At the r2SCAN+rVV10 level, BiCu3Se4 (space group I-42m) shows a phonon MFP at 50% of cumulative κ_L at room temperature from the Boltzmann transport equation with r2SCAN of 24.1 nm and a four-phonon contribution to the total scattering rate of heat-carrying phonons at room temperature (BTE, r2SCAN) of 12.8 %.
According to r²SCAN, CuGeAsTe (space group R3m, #160) has a phonon MFP at 50% of cumulative κ_L at room temperature from the Boltzmann transport equation with r2SCAN of 66.0 nm, a four-phonon contribution to the total scattering rate of heat-carrying phonons at room temperature (BTE, r2SCAN) of 11.5 % and a relative increase in r²SCAN κ_lat at room temperature on removing phonon-isotope scattering of 2.9 %.
At the r²SCAN level, GdScO3 (space group Pnma) shows a phonon MFP at 50% of cumulative κ_L at room temperature from the Boltzmann transport equation with r2SCAN of 63.0 nm and a four-phonon contribution to the total scattering rate of heat-carrying phonons at room temperature (BTE, r2SCAN) of 11.2 %.
According to r²SCAN, dmitryivanovite (CaAl2O4) has a phonon MFP at 50% of cumulative κ_L at room temperature from the Boltzmann transport equation with r2SCAN of 16.5 nm, a four-phonon contribution to the total scattering rate of heat-carrying phonons at room temperature (BTE, r2SCAN) of 10.1 % and a κ_L along the highest-κ direction at room temperature (r2SCAN, BTE) of 2.95 W m-1 K-1.
According to r²SCAN, Y3Au3Sb4 (space group I-43d) has a phonon MFP at 50% of cumulative κ_L at room temperature from the Boltzmann transport equation with r2SCAN of 32.8 nm and a four-phonon contribution to the total scattering rate of heat-carrying phonons at room temperature (BTE, r2SCAN) of 5.1 %.
According to r²SCAN, Mo3N2 (space group R-3m, #166) has a phonon MFP at 50% of cumulative κ_L at room temperature from the Boltzmann transport equation with r2SCAN of 40.0 nm and a four-phonon contribution to the total scattering rate of heat-carrying phonons at room temperature (BTE, r2SCAN) of 15.3 %.
According to r²SCAN, CdFeO4 (space group P2/c, #13) has a phonon MFP at 50% of cumulative κ_L at room temperature from the Boltzmann transport equation with r2SCAN of 7.4 nm and a four-phonon contribution to the total scattering rate of heat-carrying phonons at room temperature (BTE, r2SCAN) of 7.0 %.
At the r²SCAN level, Ca3GdTe4 (space group Pmmm, #47) shows a phonon MFP at 50% of cumulative κ_L at room temperature from the Boltzmann transport equation with r2SCAN of 62.6 nm and a four-phonon contribution to the total scattering rate of heat-carrying phonons at room temperature (BTE, r2SCAN) of 12.5 %.
According to r²SCAN, Ta3O2 (space group Aem2) has a phonon MFP at 50% of cumulative κ_L at room temperature from the Boltzmann transport equation with r2SCAN of 86.7 nm and a four-phonon contribution to the total scattering rate of heat-carrying phonons at room temperature (BTE, r2SCAN) of 2.1 %.
According to r²SCAN, trirutile MgTa2O6 has a phonon MFP at 50% of cumulative κ_L at room temperature from the Boltzmann transport equation with r2SCAN of 21.4 nm, a lattice contribution to the thermal conductivity at room temperature (directional average, single isotope per element, r2SCAN + BTE) of 6.54 W m-1 K-1, a four-phonon contribution to the total scattering rate of heat-carrying phonons at room temperature (BTE, r2SCAN) of 13.8 % and a κ_L/κ_L,bulk for a grain size of 50 nm (r2SCAN, 300 K) of 61.1 %.
According to r²SCAN, Li2Sr2Si5O13 (space group P-1, #2) has a phonon MFP at 50% of cumulative κ_L at room temperature from the Boltzmann transport equation with r2SCAN of 6.7 nm, a lattice contribution to the thermal conductivity at room temperature (directional average, single isotope per element, r2SCAN + BTE) of 1.75 W m-1 K-1 and a four-phonon contribution to the total scattering rate of heat-carrying phonons at room temperature (BTE, r2SCAN) of 19.0 %.
At the r2SCAN+rVV10 level, ZrTeS (space group P3m1, #156) shows a phonon MFP at 50% of cumulative κ_L at room temperature from the Boltzmann transport equation with r2SCAN of 43.0 nm and a four-phonon contribution to the total scattering rate of heat-carrying phonons at room temperature (BTE, r2SCAN) of 5.8 %.
At the r2SCAN+rVV10 level, AlGeTe3 (space group P-31m, #162) shows a phonon MFP at 50% of cumulative κ_L at room temperature from the Boltzmann transport equation with r2SCAN of 44.5 nm and a four-phonon contribution to the total scattering rate of heat-carrying phonons at room temperature (BTE, r2SCAN) of 5.2 %.
At the r2SCAN+rVV10 level, SnSiTe3 (space group P-31m, #162) shows a phonon MFP at 50% of cumulative κ_L at room temperature from the Boltzmann transport equation with r2SCAN of 34.1 nm and a four-phonon contribution to the total scattering rate of heat-carrying phonons at room temperature (BTE, r2SCAN) of 6.3 %.
At the r2SCAN+rVV10 level, Sn8Te7S (space group R3m, #160) shows a phonon MFP at 50% of cumulative κ_L at room temperature from the Boltzmann transport equation with r2SCAN of 6.2 nm and a four-phonon contribution to the total scattering rate of heat-carrying phonons at room temperature (BTE, r2SCAN) of 17.8 %.
According to r2SCAN+rVV10, Cu2GeTe2S (space group Imm2, #44) has a phonon MFP at 50% of cumulative κ_L at room temperature from the Boltzmann transport equation with r2SCAN of 59.4 nm and a four-phonon contribution to the total scattering rate of heat-carrying phonons at room temperature (BTE, r2SCAN) of 11.5 %.
According to r²SCAN, kesterite Cu2ZnSnSe4 (space group I-4) has a phonon MFP at 50% of cumulative κ_L at room temperature from the Boltzmann transport equation with r2SCAN of 226.4 nm and a four-phonon contribution to the total scattering rate of heat-carrying phonons at room temperature (BTE, r2SCAN) of 16.9 %.
At the r²SCAN level, BiNiO(AsO4) (space group P-1, #2) shows a phonon MFP at 50% of cumulative κ_L at room temperature from the Boltzmann transport equation with r2SCAN of 52.2 nm and a four-phonon contribution to the total scattering rate of heat-carrying phonons at room temperature (BTE, r2SCAN) of 5.4 %.
According to r²SCAN, Ca5Ge3F (space group I4/mcm) has a phonon MFP at 50% of cumulative κ_L at room temperature from the Boltzmann transport equation with r2SCAN of 19.2 nm and a four-phonon contribution to the total scattering rate of heat-carrying phonons at room temperature (BTE, r2SCAN) of 9.8 %.
At the r2SCAN+rVV10 level, 1T-SiS2 (space group P-3m1) shows a phonon MFP at 50% of cumulative κ_L at room temperature from the Boltzmann transport equation with r2SCAN of 29.9 nm and a four-phonon contribution to the total scattering rate of heat-carrying phonons at room temperature (BTE, r2SCAN) of 4.0 %.
At the r²SCAN level, Sc2PbS (space group R3m) shows a phonon MFP at 50% of cumulative κ_L at room temperature from the Boltzmann transport equation with r2SCAN of 20.5 nm and a four-phonon contribution to the total scattering rate of heat-carrying phonons at room temperature (BTE, r2SCAN) of 13.6 %.
According to r²SCAN, Hf4PdC3 (space group R-3m) has a phonon MFP at 50% of cumulative κ_L at room temperature from the Boltzmann transport equation with r2SCAN of 13.9 nm and a four-phonon contribution to the total scattering rate of heat-carrying phonons at room temperature (BTE, r2SCAN) of 11.5 %.
According to r²SCAN, Mg3MnTe4 (space group P-4m2, #115) has a phonon MFP at 50% of cumulative κ_L at room temperature from the Boltzmann transport equation with r2SCAN of 176.9 nm, a four-phonon contribution to the total scattering rate of heat-carrying phonons at room temperature (BTE, r2SCAN) of 19.3 % and a relative increase in r²SCAN κ_lat at room temperature on removing phonon-isotope scattering of 3.37 %.
According to r2SCAN+rVV10, CdBiP (space group C2, #5) has a phonon MFP at 50% of cumulative κ_L at room temperature from the Boltzmann transport equation with r2SCAN of 26.5 nm and a four-phonon contribution to the total scattering rate of heat-carrying phonons at room temperature (BTE, r2SCAN) of 11.0 %.
According to r²SCAN, Mn3TeO6 (space group R-3) has a phonon MFP at 50% of cumulative κ_L at room temperature from the Boltzmann transport equation with r2SCAN of 26.4 nm and a four-phonon contribution to the total scattering rate of heat-carrying phonons at room temperature (BTE, r2SCAN) of 9.8 %.
At the r²SCAN level, RaGa2O4 (space group P63, #173) shows a phonon MFP at 50% of cumulative κ_L at room temperature from the Boltzmann transport equation with r2SCAN of 18.6 nm and a four-phonon contribution to the total scattering rate of heat-carrying phonons at room temperature (BTE, r2SCAN) of 16.3 %.
According to r²SCAN, Rb2MnCl6 (space group Fm-3m) has a phonon MFP at 50% of cumulative κ_L at room temperature from the Boltzmann transport equation with r2SCAN of 9.1 nm and a four-phonon contribution to the total scattering rate of heat-carrying phonons at room temperature (BTE, r2SCAN) of 34.2 %.
According to r2SCAN+rVV10, Cd3MnTe4 (space group Pmm2, #25) has a phonon MFP at 50% of cumulative κ_L at room temperature from the Boltzmann transport equation with r2SCAN of 120.5 nm and a four-phonon contribution to the total scattering rate of heat-carrying phonons at room temperature (BTE, r2SCAN) of 33.4 %.
At the r²SCAN level, Ho2C2Te (space group C2/c, #15) shows a phonon MFP at 50% of cumulative κ_L at room temperature from the Boltzmann transport equation with r2SCAN of 10.8 nm and a four-phonon contribution to the total scattering rate of heat-carrying phonons at room temperature (BTE, r2SCAN) of 11.1 %.
At the r2SCAN+rVV10 level, Si2Te (space group Cmcm, #63) shows a phonon MFP at 50% of cumulative κ_L at room temperature from the Boltzmann transport equation with r2SCAN of 35.8 nm and a four-phonon contribution to the total scattering rate of heat-carrying phonons at room temperature (BTE, r2SCAN) of 11.3 %.
At the r2SCAN+rVV10 level, MgSn2O3 (space group Cmcm, #63) shows a phonon MFP at 50% of cumulative κ_L at room temperature from the Boltzmann transport equation with r2SCAN of 34.5 nm and a four-phonon contribution to the total scattering rate of heat-carrying phonons at room temperature (BTE, r2SCAN) of 6.4 %.
According to r2SCAN+rVV10, Mn4H7 (space group P-43m, #215) has a phonon MFP at 50% of cumulative κ_L at room temperature from the Boltzmann transport equation with r2SCAN of 60.8 nm and a four-phonon contribution to the total scattering rate of heat-carrying phonons at room temperature (BTE, r2SCAN) of 11.0 %.